First-principles data

gaseous Ni(CH2CHCH2)Br by PBE0-D3(BJ)//ωB97X-D3(BJ) → singlet–triplet splitting E(T) − E(S) 22.7 kJ mol⁻¹